{"formula": "lead fluoride sulfate", "sg": "C2/c, monoclinic", "xc": "r2SCAN+rVV10", "work of adhesion to Ag(001) (r2SCAN+rVV10) [J m⁻²]": 0.46, "interface energy with Ag(001) (r2SCAN+rVV10) [J m⁻²]": 1.27, "r2SCAN+rVV10 wetting ratio with Ag(001)": 0.18}
{"formula": "HgCd2O3", "sg": "R-3m, rhombohedral", "xc": "r2SCAN+rVV10", "work of adhesion to Ag(001) (r2SCAN+rVV10) [J m⁻²]": 1.05, "interface energy with Ag(001) (r2SCAN+rVV10) [J m⁻²]": 0.93, "r2SCAN+rVV10 wetting ratio with Ag(001)": 0.41}
{"formula": "α-yttrium sulfofluoride", "sg": "P4/nmm, tetragonal", "xc": "r2SCAN+rVV10", "work of adhesion to Ag(001) (r2SCAN+rVV10) [J m⁻²]": 0.77}
{"formula": "orthorhombic strontium bismuth niobium oxide", "xc": "r2SCAN+rVV10", "work of adhesion to Ag(001) (r2SCAN+rVV10) [J m⁻²]": 0.61}
{"formula": "Sr4As2O", "sg": "I4/mmm, tetragonal", "xc": "r2SCAN+rVV10", "work of adhesion to Ag(001) (r2SCAN+rVV10) [J m⁻²]": 1.03}